{"formula": "defect complex V_O + 2 H near the heterointerface of an amorphous HfO₂ film on amorphous SiO₂", "case": "d_int = 0.3 Å (in a-HfO₂, from interface #1)", "xc": "TASK", "remark": "one site in one model; shallow levels aren't counted; the passivant doesn't stay bonded at the defect; a nearby site is lower; a lower state of another sort isn't counted", "stable charge state q at E_F = E_V (amorphous HfO₂) [e]": 4, "stable charge state at the CBM of amorphous HfO₂ [e]": -2}